DFT results

pristine α-Al$_{2}$O$_{3}$(0001), top Al atom (originally bonded to 3 O) carrying 3 acnac (the surface has 3 H on its O atoms; acnac = 4-iminopent-2-en-2-olate), cell area 1.37 nm²; r2SCAN+rVV10 (remark: a state may be metastable; crowded by its periodic images); atomic charge of Al from Bader analysis: 2.60 e; Σq_Bader over the ligands: -2.64 e; outward shift of the Al atom: 1.28 Å; shortest Al–surface bond length: 1.93 Å; no. of Al-surface bonds left: 3
AlF$_{3}$ in amorphous form, top Al atom (originally bonded to 5 F) carrying 1 I (the surface has 1 F fewer), cell area 1.39 nm²; r2SCAN+rVV10 (remark: one site of one small amorphous model); atomic charge of Al from Bader analysis: 2.56 e; outward shift of the Al atom: 0.03 Å; shortest Al–surface bond length: 1.80 Å; no. of Al-surface bonds left: 4